DFT results

At the r2SCAN+rVV10 level, one Ne atom in amorphous Sc2O3 (at one cell's lowest site, centred 2.21 Å from the nearest atom of the undisturbed glass, closest contact Ne to Sc 2.28 Å, at rest) (remark: a learned potential made the glass) shows a Bader charge of Ne of -0.06 e, a largest displacement of an atom of the glass of 0.15 Å and a strain energy of the glass of 0.19 eV.

According to r2SCAN+rVV10, one Ne atom in Ta2O5 in non-crystalline form (at one cell's lowest site, centred 3.07 Å from the nearest atom of the undisturbed glass, closest contact Ne to O 3.07 Å, at rest) (remark: a learned potential made the glass) has a Bader charge of Ne of -0.01 e, a largest displacement of an atom of the glass of 0.01 Å and a strain energy of the glass of 0.00 eV.